Simulation summary

pristine monoclinic ZrO2(-111), surface Zr atom (bonded to 6 O, and to N of the adsorbate; 1.3 Å below the adsorbate-free surface's top heavy atom; one of 2 alike) beside reacted SiMe3(NHSiMe3) (split into C3H9Si (on O) and C3H10NSi (on Zr)), at a coverage of 0.75/nm²; r2SCAN on r2SCAN+rVV10 geometries (remark: other products may be lower); Zr Bader charge (ground state): 2.62 e; q_Bader(Zr) with the core hole (hole charge included): 2.64 e; spread of the Zr 3d5/2 initial-state shifts across like atoms (highest minus lowest): 0.29 eV